DFT results

r2SCAN+D4 run on NbSi2P4 [#160] finished: enthalpy of formation = -0.39 eV per atom
r2SCAN run on SrCa3Ga4Si4 [#187] finished: enthalpy of formation = -0.53 eV per atom
r2SCAN+rVV10 run on Mg3CdS4 [#166] finished: enthalpy of formation = -1.45 eV per atom
r2SCAN run on tungsten hemiboride [#140] finished: enthalpy of formation = -0.27 eV per atom [experiment: formation enthalpy -65.3 kJ/mol (tetragonal C16 CuAl2-type, 298 K)]
r2SCAN run on Ni3In2Ga [#191] finished: enthalpy of formation = -0.24 eV per atom
r2SCAN run on CaLaAlSiO6 [#216] finished: enthalpy of formation = -3.37 eV per atom
r2SCANh run on Zr3TaO3NS4 [#4] finished: enthalpy of formation = -2.40 eV per atom
r2SCAN+rVV10 run on K3InSn [Cmc21] finished: enthalpy of formation = -0.25 eV per atom